Computed values

Formula	Symmetry	Functional	Result
La3Ni2Si3	Cmcm	r²SCAN	EFG V_zz (Ni) 1.01 ×10²¹ V/m²; asymmetry parameter of the electric field gradient at Ni 0.49; Ni quadrupolar coupling constant C_Q (absolute value) 3.94 MHz; max. NQR freq. (Ni) 2.05 MHz
Ce3CdAlS7	P6_3	r²SCAN	saturation magnetisation μ_0M_s 0.13 T
Zr5AuBi3	P6_3/mcm	r²SCAN	imaginary part of the dielectric constant due to interband transitions at 3 eV 12; imaginary part of the dielectric constant due to interband transitions at 5 eV 15
CuMnV4O12	C2	r2SCAN+U	copper site moment -0.69 μ_B; manganese site moment 4.00 μ_B
MgNi6P4	P-6m2	r²SCAN	elastic constant C11 273 GPa; elastic constant C12 151 GPa; elastic constant C13 131 GPa; elastic constant C33 265 GPa; elastic constant C44 50.5 GPa
Sr4Mg3Al5	P6_3/mmc	r²SCAN	unscreened plasma energy of the conduction electrons 2.90 eV; minimum principal-axis bare plasma energy ħω_p,min 2.28 eV; lowest plasmon energy ħω_pl 11.20 eV; localized surface plasmon resonance quality factor −ε_1/ε_2 at 633 nm 0.48; absorptance averaged over the solar spectrum in the opaque limit 34 %; visible light transmittance of a 10 nm film 25 %
ZrAu2Al2	P4/nmm	r²SCAN	ρλ figure of merit along the worst transport axis 20.5 ×10⁻¹⁶ Ω m²
NbHBr6	P-1	r2SCAN+rVV10	4d-projected electron count per Nb site in the occupied bands 3.6; 1s-projected electron count per H site in the occupied bands 0.6; band center ε_1s − E_VBM of occupied H states -5.65 eV; 4p-projected electron count per Br site in the occupied bands 5.2; band center ε_4p − E_VBM of occupied Br states -1.84 eV